Computed values

1. tetragonal LaOPTi [P4/nmm, No. 129], substitutional Zr impurity at the La site (Zr_La), substitution level 1/8: HSE06 (remark: doubtful: it includes the strain energy of another functional's geometry) ΔE_sub 1.17 eV
2. cubic AgBiFr2I6 [Fm-3m, No. 225], substitutional Sn impurity at the Bi site (Sn_Bi), substitution level 1/4: r²SCAN (remark: doubtful) ΔE_sub 0.21 eV
3. monoclinic ordered Cd0.5Hg0.5S0.5Se0.5 [Pm, No. 6], substitutional Bi impurity at the Cd site (Bi_Cd) (site 1 of 2), substitution level 1/8: r2SCAN+SOC (remark: doubtful: it includes the strain energy of another functional's geometry) ΔE_sub 2.29 eV
4. orthorhombic CoSiZr [Pnma, No. 62], substitutional Al impurity at the Si site (Al_Si), substitution level 1/8: r²SCAN ΔE_sub 1.25 eV
5. tetragonal BiLa6Sn [P4/mmm, No. 123], substitutional In impurity at the Sn site (In_Sn), substitution level 1/4: r²SCAN ΔE_sub 0.72 eV
6. hexagonal LaBr3 [P63/m], Cl substituting for Br, 1 in 18: HSE06 (remark: doubtful: it includes the strain energy of another functional's geometry) ΔE_sub -0.41 eV
7. orthorhombic Mo4Ni3 [Cmmm, No. 65], substitutional Fe impurity at the Mo site (Fe_Mo) (15-fold site), substitution level 1/16: PET-OMat-S (machine-learned potential) ΔE_sub 0.46 eV
8. tetragonal AsMnPd5 [P4/mmm, No. 123], substitutional Pb impurity at the As site (Pb_As), substitution level 1/4: MACE-MPA-0 (machine-learned potential) ΔE_sub 1.69 eV
9. D019 Co3Mo, substitutional Ni impurity at the Mo site (Ni_Mo), substitution level 1/6: TM (remark: doubtful: it includes the strain energy of another functional's geometry) ΔE_sub 1.04 eV
10. orthorhombic V13W3 [Amm2, No. 38], substitutional Mo impurity at the W site (Mo_W) (next to 12 V and 2 W), substitution level 1/6: PBEsol ΔE_sub -0.12 eV
11. hexagonal Cu2InMg [P63/mmc, No. 194], substitutional Au impurity at the Cu site (Au_Cu), substitution level 1/12: optB88-vdW (remark: doubtful: it includes the strain energy of another functional's geometry) ΔE_sub -0.65 eV
12. tetragonal F4PdSr [I4/mcm, No. 140], substitutional Pb impurity at the Sr site (Pb_Sr), substitution level 1/4: r²SCAN ΔE_sub 5.05 eV
13. Li2BaMg2Si2 [R-3m], Cd substituting for Li, 1 in 14: PBEsol ΔE_sub 0.30 eV
14. monoclinic GeSi2 [P2/m, No. 10], substitutional Al impurity at the Si site (Al_Si) (next to 2 Ge and 2 Si), substitution level 1/16: r²SCAN ΔE_sub 0.75 eV
15. BaPdGa6 [P4/mmm], Li substituting for Pd, 1 in 4: rev-vdW-DF2 (remark: doubtful: it includes the strain energy of another functional's geometry) ΔE_sub 1.17 eV
16. β-niobium subcarbide, substitutional N impurity at the C site (N_C) (site 2 of 2), substitution level 1/9: rVV10 (remark: doubtful: it includes the strain energy of another functional's geometry) ΔE_sub -1.47 eV
17. Mg2Zn2S3Se [R3m], Li substituting for Zn (next to 4 S), 1 in 8: HSE06 (remark: doubtful: it includes the strain energy of another functional's geometry) ΔE_sub 1.23 eV
18. AlB2-type titanium diboride, substitutional Cl impurity at the B site (Cl_B), substitution level 1/16: r²SCAN ΔE_sub 8.70 eV
19. Nb6VPd [I4/mmm], Ta substituting for V, 1 in 4: PET-OMat-S (machine-learned potential) ΔE_sub -0.16 eV
20. trigonal Ag2Al9Cu2Ni2 [P3m1, No. 156], substitutional Mg impurity at the Cu site (Mg_Cu) (site 2 of 2), substitution level 1/6: PBEsol ΔE_sub 1.70 eV
21. full-Heusler AlCo2Fe, substitutional Sn impurity at the Fe site (Sn_Fe), substitution level 1/8: r²SCAN ΔE_sub 1.50 eV
22. tetragonal Mg2O3Zn [P4/mmm, No. 123], substitutional Bi impurity at the Zn site (Bi_Zn), substitution level 1/8: HSE06 (remark: doubtful: it includes the strain energy of another functional's geometry) ΔE_sub 6.17 eV
23. orthorhombic ordered AlP0.5As0.25Sb0.25 [Amm2, No. 38], substitutional Te impurity at the As site (Te_As), substitution level 1/6: optB88-vdW (remark: doubtful: it includes the strain energy of another functional's geometry) ΔE_sub 1.00 eV
24. monoclinic Au4Ti [C2/m, No. 12], substitutional Sb impurity at the Au site (Sb_Au), substitution level 1/24: PBEsol ΔE_sub 1.46 eV